Simulation summary

HSE06 hybrid DFT run on vacant O site with 2 fluorine atoms introduced, located close to where amorphous Al2O3 meets the (001) face of bixbyite In2O3, site in bixbyite In2O3, depth 0.0 Å, origin at interface 1 (remark: one site in one model; not checked against measurements) finished: binding energy (positive if bound) relative to 2 separate atoms of interstitial F 7.2 Å into the bixbyite In2O3 (Fermi level at the VBM of bixbyite In2O3) = 0.14 eV, binding energy (positive if bound) relative to 2 separate atoms of interstitial F 7.2 Å into the bixbyite In2O3 (Fermi level at mid-gap of bixbyite In2O3) = 5.34 eV, binding energy (positive if bound) relative to 2 separate atoms of interstitial F 7.2 Å into the bixbyite In2O3 (Fermi level at the CBM of bixbyite In2O3) = 5.27 eV